rev-vdW-DF2//r2SCAN+rVV10 predicts that the etch step CF4(g) → CF3 (on 1 O and 1 Ti) + F (on 1 Ti) (CF4 breaking its C-F bond) on clean rutile TiO<sub>2</sub>(110) surface (1.15 nm² surface cell) (remark: not checked against measurements; sensitive to the slab's thickness) has an initial-state adsorption energy E<sub>ads</sub> (negative values indicate binding) of -0.27 eV and a reaction energy referenced to the separated reactants of -1.56 eV.
PBE0-D3(BJ)//ωB97X-D3(BJ) gives the gas-phase dissociative ionization e⁻ + InMe(PH3) → InMe + PH3⁺ + 2 e⁻ (remark: not checked against measurements) a reaction threshold energy from thermochemistry at 0 K of 9.89 eV.
HSE06 hybrid DFT gives Cl interstitial in amorphous In-Ga-Zn-O (In:Ga:Zn = 2:1:1) (mean over sites, E<sub>F</sub> = E<sub>c</sub>, versus ½Cl<sub>2</sub>) (remark: a learned potential made the glass; not checked against measurements) an E<sub>f</sub> (q = -1) of -0.71 eV.
PBEsol (partly with r2SCAN force constants) + T-matrix and Boltzmann transport gives F<sub>As</sub> in zinc-blende BAs (q = +1, spin 1/2, with off-center relaxation of F, defects at 1×10²⁶ m⁻³, phonon-electron scattering omitted) (remark: the same calculation in r2SCAN missed its lab check on dopants that give free carriers; leaves out scattering by the defect's spin or reorientation; from a small supercell, whose images affect the defect strongly) an average phonon-defect relaxation rate 1/τ at 1.5 THz, force-constant change only of 4.7 ns⁻¹, an average phonon-defect relaxation rate 1/τ at 2 THz, force-constant change only of 250 ns⁻¹, an average phonon-defect relaxation rate 1/τ at 3 THz, force-constant change only of 50 ns⁻¹, an average phonon-defect relaxation rate 1/τ at 4 THz, force-constant change only of 130 ns⁻¹, an average phonon-defect relaxation rate 1/τ at 6 THz, force-constant change only of 95 ns⁻¹ and an average phonon-defect relaxation rate 1/τ at 8 THz, force-constant change only of 82 ns⁻¹.
PBE0-D3(BJ)/SMD//B3LYP-D4 gives Cl⁻-induced Ta–O bond scission in the Ta<sub>2</sub>O<sub>5</sub> model cluster TaO(OH)<sub>2</sub>-OTaO(OH)<sub>2</sub> in water (explicit solvation by 3 further H2O, 1 mol dm⁻³ etchant, mechanism in which the metal first coordinates the new ligand) (remark: this method missed its lab check; the metal has fewer neighbors than in many solids, so may react far more easily than its film; the metal may hold too few waters; ωB97M-V's barriers on metals are below measured ones; forms with a further bridge, which can be much lower, were left out) an activation free energy at 25 °C (largest rise from the reactants or any earlier minimum, on or off the pathway) of 56.7 kJ/mol and a log₁₀(k<sub>TST</sub>/s⁻¹) per bond (25 °C, [etchant] = 1 M) of 2.9.
ωB97M-V//ωB97X-D3(BJ) gives gaseous Ni(CO)3(NCMe) (name: (acetonitrile)tricarbonylnickel) (remark: not checked against measurements; the double hybrid and the other functionals disagree) a vertical ionisation energy (VIE) of 7.09 eV and an adiabatic electron affinity EA_ad (anion fragments into a weakly bound complex) of 0.80 eV.
transition-state theory on optB88-vdW//r2SCAN+rVV10 (no better than guessing on published processes) gives the initial uptake of Mo(CO)6 after the inhibitor CF3COOH (100 Pa; a layer with a one-molecule gap in each cell wherever it stays) on clean W(110) vs. a-Si<sub>3</sub>N<sub>4</sub> bearing 4.3 NH<sub>2</sub>/nm² and 4.3 NH/nm² (precursor supplied at 10 Pa) (remark: r2SCAN+rVV10 missed its lab check on sticking probabilities; first steps on ideal surfaces, not a film's selectivity; one patch of a glass that a learned potential made; the slab has a lower form; this approach missed its lab check on selectivity; uptake on Si3N4 may be too high; uptake on W(110) is rough) a base-10 logarithm of the uptake rate on W(110) relative to Si<sub>3</sub>N<sub>4</sub> at 150 °C of 11.3, a base-10 logarithm of the uptake rate on W(110) relative to Si<sub>3</sub>N<sub>4</sub> at 250 °C of 9.6 and a base-10 logarithm of the uptake rate on W(110) relative to Si<sub>3</sub>N<sub>4</sub> at 350 °C of 8.4.
LC-ωPBE-D3(BJ)/SMD//B3LYP-D4 gives Si(OH)<sub>3</sub>-SiH<sub>3</sub> + 2 HF (aqueous Si–Si cleavage, Si cluster model) (reactants plus 3 explicit H2O, preformed etchant complex conc. 1 M, associative mechanism) (remark: this method missed its lab check) a free energy of the pre-reaction complex with respect to the isolated reactants at 25 °C of 25.1 kJ/mol, a G(TS1) − G(separated reactants) for Si–F formation at 25 °C of 63.8 kJ/mol, a Gibbs free energy change for forming the intermediate adduct from the separated reactants at 25 °C of 36.4 kJ/mol, a Gibbs energy ΔG of the second TS (silicon–silicon bond cleavage and hydrogen transfer) relative to the separate reactants at 25 °C of 100.0 kJ/mol and a Gibbs free energy of the product complex relative to the separated reactants at 25 °C of -95.3 kJ/mol.
HSE06 on r2SCAN geometries predicts that amorphous Ga<sub>2</sub>O<sub>3</sub> with one added Al atom (charge state +1, averaged over cells) (remark: not checked against measurements; a learned potential made the glass; charge or spin leaves the guest in some cells; an electronic state is unsure; a lower path may be missing) has an energy barrier to migrate 10 Å from the most stable site of 3.66 eV.
RPBE on rescaled r2SCAN geometries predicts that the bound vacancy–hydrogen pair in V in Im-3m, no. 229 (H coordinated by 5 V) (remark: run without spin, though r2SCAN would give the crystal moments) has an interstitial H–vacancy binding energy without zero-point correction (positive = attractive) of 0.33 eV and an energy released when the vacancy captures an interstitial H atom (positive if exothermic, with r²SCAN zero-point correction) of 0.40 eV.
r2SCAN meta-GGA gives Si substituting for Al at the coincidence interface of Al3Sc(111) with Ru(0001) (one solute atom per 0.87 nm², matched at 3:13 surface cells, rotated by 16.1°, Ru strained by 2.7% and 2.7%) (remark: not checked against measurements; an idealized interface, with no sites tried inside the Ru) a solute binding energy at the most stable site relative to a substitutional site in bulk Al<sub>3</sub>Sc, negative if bound of -0.42 eV.
r2SCAN+rVV10 predicts that the reaction SiH4(g) + Cl* → H* + SiH3Cl(g) (exchange with a surface group; the two bonds swap partners) at a surface Si atom on biaxially strained Cl-covered Si(001)-(2×1), ε = −3.0% (2.22 nm² surface cell) (remark: not checked against measurements; includes a rearrangement after desorption) has a desorption energy of the gaseous product of -0.33 eV.
PBE0-D3(BJ)/SMD//B3LYP-D4 gives the hydrolysis of the Si–O bond of Si(CH<sub>3</sub>)<sub>3</sub>-OSiH<sub>3</sub> (a low-k organosilicate cluster model) in aqueous solution (3 additional explicit water molecules, pure water, direct pathway without an adduct) (remark: this method missed its lab check) a free energy of the pre-reaction complex with respect to the isolated reactants at 25 °C of 20.0 kJ/mol, a Gibbs free energy of the transition state (Si–O formation, Si–O cleavage and 4 H transfers) relative to the separated reactants at 25 °C of 147.3 kJ/mol and a Gibbs free energy of the product complex relative to the separated reactants at 25 °C of 26.8 kJ/mol.
LAK with a full core hole on r2SCAN geometries predicts that an O atom (neighbours Ga at 1.81 Å (which has 4 O), In at 2.12 Å (5 O), In at 2.16 Å (5 O); 3.39 Å from the defect) at an O vacancy (charge 0; the missing O was bonded to 4 In; nearest metals In at 1.9 Å, In at 2.1 Å, In at 2.3 Å, In at 3.0 Å and Ga at 3.2 Å) in amorphous In-Ga oxide (In:Ga = 3:1) (1 eV broadening, energy scale calibrated to ZnO's measured peak) (remark: not checked against measurements; a learned potential made the glass; it may ionize in a larger cell) has a cross section at the 1st of 2 maxima in the O K-edge NEXAFS spectrum of 1.03 Mb and an O K-edge absorption cross section at the 2nd of 2 peaks of 0.73 Mb.
optB88-vdW//rev-vdW-DF2 predicts that the reaction 1/2 [NiCl2]2(g) + 5/4 Si2H6(g) → NiSi2(s) + 1/2 SiCl4(g) + 15/4 H2(g) (remark: this method missed its lab check, putting depositions too far uphill) has an electronic reaction energy ΔE<sub>r</sub> of -3.66 eV, a Δ<sub>r</sub>G at 200 °C, p<sub>i</sub> = 1 bar for every gas of -4.68 eV, a Δ<sub>r</sub>G at 300 °C, p<sub>i</sub> = 1 bar for every gas of -4.86 eV and a Δ<sub>r</sub>G at 400 °C, p<sub>i</sub> = 1 bar for every gas of -5.05 eV.
PBE0-D3(BJ)//ωB97X-D3(BJ) predicts that gaseous RuBr2(CO)2⁺ (doublet, cation of: dibromodicarbonylruthenium) (remark: a ground state's spin is unsure) has an electronic energy difference E(quartet) − E(doublet) of 0.20 eV.
RPBE//rev-vdW-DF2 gives the reaction Ru(cyclo[C(CHCH3)CHCHCHCH])(EtCp)* → Ru(EtCp)* + cyclo[C(CHCH3)CHCHCHCH]* on Ru(10-11) (remark: this method puts whole depositions too far uphill) a surface reaction energy ΔE, each adsorbate in its own cell of -1.19 eV.
LAK on r2SCAN geometries gives an O atom (bonded to 3 In and 1 Zn; 2.59 Å from the defect) at an O vacancy holding two H (charge +2; as one H on metal and a hydroxyl; the missing O was bonded to 2 In and 1 Zn; nearest metals In at 2.1 Å, Zn at 2.1 Å, In at 2.2 Å, Ga at 2.9 Å and Zn at 3.4 Å) in non-crystalline InGaZnO<sub>4</sub> formed by cooling at 3 kelvin per picosecond (remark: such values missed their lab check; a learned potential made the glass) a ¹⁷O quadrupolar coupling constant C_Q of -2.61 MHz.
TASK on r2SCAN geometries gives As-doped 3C-SiC (F-43m, 4.5×10²⁰ cm⁻³, 0.926% of Si sites substituted) (periodic charge-neutral doping, pristine r2SCAN lattice constants, SOC not included) (remark: not checked against measurements) a free electrons per dopant of 1.
r2SCAN+rVV10 gives Mg<sub>i</sub> in 2H-WS<sub>2</sub> a nearest-neighbour Mg–S distance, charge state +2 of 2.48 Å, a nearest-neighbour Mg–S distance, charge state +1 of 2.47 Å and a nearest-neighbour Mg–S distance, charge state 0 of 2.46 Å.
rev-vdW-DF2//r2SCAN+rVV10 gives the reaction C4H7O2* + H* → C3H8 + CO2* at a full inhibitor layer of butanoic acid (bound by nPrCOOH + OH* → C4H7O2* + H2O; 3.4 per nm²) on amorphous SiO<sub>2</sub> surface bearing 4.1 OH groups per nm² (1.45 nm² supercell) (remark: r2SCAN+rVV10 missed its lab check on layers' densities and losses; one patch of a glass that a learned potential made; the slab has a lower form) a reaction energy to the separated products of 1.82 eV.
B3LYP-D4/C-PCM with no outer waters gives [MoO<sub>2</sub>(H<sub>2</sub>PO<sub>4</sub>)<sub>2</sub>(H<sub>2</sub>O)<sub>2</sub>] in water (distorted octahedral, singlet, ligand bound by 2 phosphoryl O, protonated at phosphoryl O ×4; ligand, in any protonation state: phosphate) a max. harmonic vib. freq. of 3756 cm^-1.
B2GP-PLYP-D3(BJ)//ωB97X-D3(BJ) gives gaseous RhCl2(NH2) (name: amidodichlororhodium) (remark: not checked against measurements; a ground state's spin is unsure) an adiabatic ionization energy of 9.05 eV, a vertical first electron affinity of 1.92 eV and an EA_adiab of 2.83 eV.
r2SCAN meta-GGA gives migration of the Sn interstitial in wurtzite GaN (path: the lowest for long-range travel within one plane, charge +2) (remark: a rival form or path lies close; not checked against measurements) a lowest eigenvalue of the saddle-point elastic dipole tensor relative to the orientation-averaged ground state (positive for lattice expansion) of -10.5 eV, an intermediate principal component of the activation elastic dipole, saddle point minus orientation-averaged ground state (positive if it expands the crystal) of 0.0 eV and a highest principal value of the activation elastic dipole tensor (saddle point minus orientation-averaged ground state, positive for expansion) of 9.0 eV.
harmonic transition-state theory on rev-vdW-DF2 gives CH<sub>3</sub>C(CH<sub>2</sub>)<sub>2</sub>NH<sub>2</sub>(ad) → CH<sub>3</sub>C(CH)(CH<sub>2</sub>)NH<sub>2</sub>(ad) + H(ad) on β-Mo<sub>2</sub>N(001) (Mo/N-terminated) (remark: this method missed its lab check on barriers) a log10 of the forward rate coefficient in s⁻¹ at 200 °C of 7.0, a log10 of the forward rate coefficient in s⁻¹ at 300 °C of 8.0, a log10 of the forward rate coefficient in s⁻¹ at 400 °C of 8.8 and a log10 of the backward rate constant in site⁻¹ s⁻¹ at 300 °C and unit coverages of 6.8.
harmonic transition-state theory on r2SCAN+rVV10//rev-vdW-DF2 predicts that bond cleavage in Ta(NH)Br* yielding TaNBr* + H* on ε-TaN(10-11) terminated by N atoms (remark: the same calculation in rev-vdW-DF2 missed its lab check on barriers) has a log10 of the forward rate coefficient in s⁻¹ at 200 °C of 5.2, a log10 of the forward rate coefficient in s⁻¹ at 300 °C of 6.6, a log10 of the forward rate coefficient in s⁻¹ at 400 °C of 7.5 and a log10 of the backward rate constant in site⁻¹ s⁻¹ at 300 °C and unit coverages of -0.1.
DD-r2SCAN + one-dimensional multiphonon theory with HSE06 coupling gives Li<sub>Ga</sub> in beta-Ga<sub>2</sub>O<sub>3</sub> in C2/m, no. 12 (Ga site type: 4 × O at mean 1.84 Å, spin polarization 1 μB at q = -1 and 0 μB at q = -2, metastable minimum used for q = -2) (remark: the host also self-traps holes; from an extrapolated curve; other routes probably dominate; such values missed their lab check badly, and real capture can be far faster) a hole-capture cross section of the -2 charge state at 300 K, direct multiphonon process of 1.3e-17 cm².
DD-PBE0 gives F on O's site in amorphous In-Ga-Zn oxide (In:Ga:Zn = 2:1:3) (mean over sites) (remark: a learned potential made the glass; not checked against measurements) a reaction energy ΔE for V_O (charge 0) + ½F<sub>2</sub> → filled site (charge +1) with E<sub>F</sub> at the conduction band minimum (negative if favourable) of -4.14 eV.
harmonic transition-state theory on optB88-vdW//rev-vdW-DF2 predicts that the conversion of H<sub>2</sub>O* + O* into 2 OH* on the Ir(111) slab (remark: the same calculation in rev-vdW-DF2 missed its lab check on barriers) has a base-10 logarithm of the per-site forward rate constant in s⁻¹ at 200 °C and unit coverages of 6.8, a base-10 logarithm of the per-site forward rate constant in s⁻¹ at 300 °C and unit coverages of 7.8 and a base-10 logarithm of the per-site forward rate constant in s⁻¹ at 400 °C and unit coverages of 8.4.
r2SCAN+rVV10 gives the reaction O-[C4H12NSi]* + Mo(NtBu)2(NMe2)2 → O-Mo(NtBu)2(NMe2)* + [C4H12NSi]NMe2 (Mo(NtBu)2(NMe2)2 = bis(tert-butylimido)bis(dimethylamido)molybdenum) at a full inhibitor layer of bis(dimethylamino)dimethylsilane (bound by SiMe2(NMe2)2 + H* → SiC4H12N* + C2H7N; 1.8 per nm²), less one molecule per cell, on amorphous Al<sub>2</sub>O<sub>3</sub> surface bearing 7.2 OH groups per nm² (1.11 nm² supercell) (remark: an unconfirmed saddle; one patch of a glass that a learned potential made; other bonds change too; the slab has a lower form) a q<sub>Bader</sub> of the reacting O atom at the transition state of -1.37 e, a q<sub>Bader</sub> of the reacting Si atom at the transition state of 3.01 e, a q<sub>Bader</sub> of the reacting Mo atom at the transition state of 2.38 e and a q<sub>Bader</sub> of the reacting N atom at the transition state of -1.46 e.
optB88-vdW//r2SCAN+rVV10 predicts that the reaction H2 → H* + H* on bare Pt(111) (1.07 nm² cell) (remark: not checked against measurements; its electronic state is in doubt) has an energy of the adsorbed products relative to the separated reactants of -0.69 eV.
HSE06 on r2SCAN geometries predicts that an extra Na atom in amorphous Ga2O3 (charge +1, Fermi level at mid-gap, mean over cells' lowest sites) (remark: not checked against measurements; a learned potential made the glass) has a solution energy (atomic Na reference) of -4.18 eV.